First-principles data

Within r²SCAN+U, Y$_4$Mo$_4$O$_{11}$ (space group Pbam, no. 55) is found to have an electron density of states mass of 7.0 m_e, an effective density of conduction states at 300 K of 4.7e+20 per cm³, a distance to the next conduction band of its spin of 0.00 eV, a hole mass of 5.2 m_e, a hole density of states mass of 6.6 m_e and an effective density of valence states at 300 K of 4.3e+20 per cm³.